Simulation summary

At the PBE+D3 level, α-lithium metaaluminate (under 6 GPa pressure) shows a m_e* of 0.54 m₀.

At the DFT-PBEsol level, LiTl3Ga3Bi [P4mm] shows a volume per atom of 23.4 Å³ per atom.

At the optB88-vdW level, In4TeSeS2 [P3m1] shows a formation enthalpy of -0.54 eV/atom.

At the MACE-MPA-0 (machine-learned potential) level, YBiV2O8 [I-4] shows a C44 of 46.70 GPa, a ν_H of 0.333, a longitudinal wave speed c_L in a polycrystal of 5.950 km/s, a polycrystalline shear wave velocity of 2.977 km/s and a Debye characteristic temperature from elastic data of 425.1 K.

At the AM05 level, Pb2TiTaO6 [P4/mmm] shows an electronic density of states near the Fermi level (within about 0.2 eV) of 0.291 states/eV per atom.

At the DFT-PBE level, GeRuSe4 [Cmmm] shows a volume per atom of 22.6 Å³ per atom.

At the SevenNet-0 (machine-learned potential) level, Mn2CoNiP2 [R3m] (under 6 GPa pressure) shows a volume per atom of 12.4 Å³ per atom.

According to DFT-r2SCAN, CuAlF2Cl2 [P4mm] has a calculated VBM–CBM gap of 1.37 eV.

According to DFT-PBE, Fe2Ru3Ni3 [Pmmm] (ε_[010] = -2.4%, uniaxial) has an electronic density of states near the Fermi level (within about 0.2 eV) of 1.077 states/eV per atom, a spin polarization P close to the Fermi level of 1.04 % and a largest local spin magnetic moment μ_spin of 2.378 μB.

According to EAM (force field), Co6AgNi [P-6m2] has a volume per atom of 12.0 Å³ per atom.

According to DFT-PBEsol, Ca2TiSnO6 [P4/mmm] has a lowest zone-center optical phonon frequency (negative if imaginary) of -157.7 1/cm.

According to PBE+D3(BJ), Al4TeSe2S [P3m1] has a volume per atom of 25.1 Å³ per atom.